Calculations on Cl⁻ formation from gaseous C$_{2}$H$_{5}$Cl by electron-induced ion-pair dissociation, leaving C$_{2}$H$_{5}$⁺ (parent molecule: chloroethane) with r²SCAN-D4//ωB97X-D3(BJ) (remark: not checked against measurements) yield a thermochemical threshold E$_{th}$(0 K) of 8.13 eV.
Calculations on the gas-phase dissociative electron attachment e⁻ + PhCOOH → C7H5O (SMILES O=[C]c1ccccc1) + OH⁻ (parent molecule: benzoic acid) with B2GP-PLYP-D3(BJ)//ωB97X-D3(BJ) (remark: not checked against measurements) yield a thermochemical threshold E$_{th}$(0 K) of 2.84 eV.
Calculations on gaseous MoF4Cl2⁻ (doublet, anion of: dichlorotetrafluoromolybdenum) with ωB97X-D3(BJ) yield a θ$_{max}$(F–Mo–F) of 180 degrees.
Calculations on an extra C atom in amorphous W2N (in one cell, at the highest saddle of the easiest endless path, with nearby atoms W 1.92, W 1.99, W 2.01 Å away) with DFT (r2SCAN) (remark: a learned potential made the glass) yield a q$_{Bader}$(C) of -1.16 e, an approx. partial volume V_C of 7.9 Å3 and a largest single-atom displacement in the host matrix (species: N) of 0.26 angstrom.
Calculations on the reaction MoCp(CO)(NO)* → MoCp(CO)* + NO* on Mo(321) with harmonic transition-state theory on rev-vdW-DF2 (remark: this method missed its lab check on barriers; the barrier may be far too high, as the path may not begin at the reactant's lowest pose) yield a base-10 logarithm of the forward reaction rate constant in s⁻¹ at 200 °C of 6.2, a base-10 logarithm of the forward reaction rate constant in s⁻¹ at 300 °C of 7.5, a base-10 logarithm of the forward reaction rate constant in s⁻¹ at 400 °C of 8.3 and a common logarithm of the rate constant of the back reaction in s⁻¹ per site, at 300 °C and unit coverages of 4.4.
Calculations on the gas-phase oxidative addition Pt(CH3)2(cod) + H2O → PtH(CH3)2(cod)(OH) (cod: 1,5-cyclooctadiene) with PW6B95-D3(BJ)//ωB97X-D3(BJ) (remark: the same calculation in ωB97M-V missed its lab check on activation energies) yield a 298 K activation enthalpy for the singlet channel measured from the separated-reactant asymptote of 190.3 kJ/mol.
With transition-state theory on RPBE//r²SCAN+rVV10, we obtain for the reaction O-Hf(NEt2)3* → O-HfH(NEt2)2* + EtN=CHMe (β-hydride elimination; following O-H* + Hf(NEt2)4 → O-Hf(NEt2)3* + HNEt2; the grafted Hf is bonded to one O and one OH of the surface) on α-cristobalite SiO$_{2}$(101) with 4.9 single Si-OH groups per nm² (1.63 nm² surface cell) (remark: not checked against measurements; the products lie above the transition state) a common logarithm of the reaction rate constant over the barrier (s⁻¹) at T = 100 °C of -7.6, a common logarithm of the reaction rate constant over the barrier (s⁻¹) at T = 200 °C of -3.3, a common logarithm of the reaction rate constant over the barrier (s⁻¹) at T = 300 °C of -0.5 and a common logarithm of the reaction rate constant over the barrier (s⁻¹) at T = 400 °C of 1.4.
With PBEsol on HSE06 geometries, we obtain for titanium incorporated on the zirconium sublattice (Ti$_\text{Zr}$) in baddeleyite (ZrO$_{2}$) (charge +2, spin 1, about C1 symmetry, nucleus: O with 3 Zr at 2.02 to 2.24 Å, 2.73 Å from the atom with the most spin) (remark: a lower, rearranged state exists) a ¹⁷O Fermi contact term of -4.54 MHz, a ¹⁷O anisotropic HFCC A$_{aniso}$ (A∥ = A$_{iso}$ + 2A_aniso) of 4.38 MHz, an eQV_zz/h at the ¹⁷O nucleus of -0.85 MHz and a Voronoi spin population of the atom of 0.108 electrons.